Computed values

With revTPSS, we obtain for Y3TaSe7 [Cmcm, No. 63] (remark: doubtful: it includes the strain energy of another functional's geometry) a ΔHf of -1.4 eV atom⁻¹.
Calculations on TaO2 [I41/amd, No. 141] with DFT-PBEsol yield a ΔHf of -2.6 eV atom⁻¹.
Calculations on ordered PbS0.4Se0.2Te0.4 [R-3m, No. 166] with DFT-PBEsol yield a ΔHf of -0.5 eV atom⁻¹.
Calculations on Mo3InO9 [P6mm, No. 183] with DFT-r2SCAN yield a ΔHf of -2.0 eV atom⁻¹.
With DFT-r2SCAN, we obtain for ordered Y2Hf0.5Zr1.5O7 [R-3m, No. 166] a ΔHf of -3.9 eV atom⁻¹.
Calculations on InAsS3Se [P1, No. 1] with DFT-HSE06 yield a ΔHf of -0.3 eV atom⁻¹.
With DFT-r2SCAN, we obtain for ScZrFeGe2 [C2/m, No. 12] a ΔHf of -0.6 eV atom⁻¹.
With MACE-MPA-0 (machine-learned potential), we obtain for La4SnSbTe2 [P2/m] a ΔHf of -1.4 eV atom⁻¹.
Calculations on SrRhCoSnSi [Imm2, No. 44] with DFT-PBEsol yield a ΔHf of -0.6 eV atom⁻¹.
Calculations on Y6In3O2 [I4/mmm, No. 139] with DFT-HSE06 yield a ΔHf of -1.4 eV atom⁻¹.
With DFT (LDA), we obtain for MgZnS2 [P3m1] a ΔHf of -1.2 eV atom⁻¹.
With DFT-r2SCAN, we obtain for NaBe4P3 [R-3m, No. 166] a ΔHf of -0.4 eV atom⁻¹.
Calculations on LaPd2GeSb [P4/nmm, No. 129] with DFT-HSE06 (remark: doubtful: it includes the strain energy of another functional's geometry) yield a ΔHf of -1.1 eV atom⁻¹.
With DFT-PBEsol, we obtain for Mg4Cd2STe5 [P3m1, No. 156] a ΔHf of -0.7 eV atom⁻¹.
Calculations on Pb5Se5S [C2/m, No. 12] with MACE-MPA-0 (machine-learned potential) yield a ΔHf of -0.4 eV atom⁻¹.
With r2SCAN+D3(BJ), we obtain for ordered SnS0.25Se1.5Te0.25 [P3m1, No. 156] a ΔHf of -0.4 eV atom⁻¹.
With OFR2, we obtain for Ti5Al [P-62m, No. 189] a ΔHf of -0.2 eV atom⁻¹.
Calculations on LiMgPdSn [P4222] with DFT-PBEsol yield a ΔHf of -0.5 eV atom⁻¹.
With DFT-HSE06, we obtain for RuPtP [F-43m, No. 216] (remark: doubtful: it includes the strain energy of another functional's geometry) a ΔHf of -0.7 eV atom⁻¹.
With DFT (LDA), we obtain for CdZn3S2Se2 [Pmm2] a ΔHf of -0.7 eV atom⁻¹.
Calculations on Cd3BeS3Se [P4/mmm, No. 123] with DFT-r2SCAN yield a ΔHf of -0.5 eV atom⁻¹.
With PET-OMat-S (machine-learned potential), we obtain for LaYNi4Si4 [Cmmm, No. 65] a ΔHf of -0.8 eV atom⁻¹.
Calculations on Cu2GaFeO4 [P-6m2] with DFT-r2SCAN yield a ΔHf of -1.4 eV atom⁻¹.
Calculations on VGe2 [I4/mmm, No. 139] with DFT (LDA) yield a ΔHf of -0.2 eV atom⁻¹.